First-principles data

DFT-HSE06 run on missing O atom near the interface of amorphous HfO₂ with amorphous InGaZnO₄, mixed Ga/In/Zn coordination (1/2/1), 2.4 Å inside a-InGaZnO₄ from interface 1, EF at the top of the a-InGaZnO₄ valence band, μ set by molecular O₂ (remark: one site in one model; includes a wider rearrangement of the stack; not checked against measurements) finished: formation energy (q = +1) = 0.82 eV, formation energy (q = 0) = 3.21 eV